DFT results

r2SCAN run on BaSr5S2Se4 in C2/m, No. 12 finished: static εr = 11.0
r2SCAN run on tetragonal LaNbO4, (001) in-plane biaxial strain of -0.8% finished: static εr = 16.9; vs expt.: unstrained LaNbO4 (C2/c): static permittivity 19.3 (microwave dielectric ceramic)
r2SCAN+D3(BJ) run on Ba3SiSe5 in I4/mcm, No. 140 finished: static εr = 15.1
PBEsol run on In2LuAlSe2S4 in P1, No. 1 finished: static εr = 20.4
r2SCAN run on Be4S3O in P-43m, No. 215, cell parameters taken from Be4Se3O finished: static εr = 49.4
PBEsol run on CdMg3Se4 in R-3m finished: static εr = 21.5
r2SCAN run on beta′-MoO3 in P21/c, +1% biaxial strain in the (001) plane finished: static εr = 187.2; vs expt.: unstrained MoO3 (Pnma): static permittivity 18 (298 K, at 1-40 kHz)
r2SCAN run on Rb2PdHg2Cl8 in C2/m, No. 12 finished: static εr = 7.6